r²SCANh run on Na2W2O7 in Cmc21 finished: electronic permittivity = 4.06, lowest optical vibration at Γ = 27 cm⁻¹, highest vibration at Γ, with the longitudinal shift = 994 cm⁻¹